Computed values

spinel MgSc2Se4 [Fd-3m]
functional: PBE
me*: 0.44 m_e

Ba₃ZrTi₂O₉ [Cmm2, #35]
functional: r2SCAN
me*: 0.70 m_e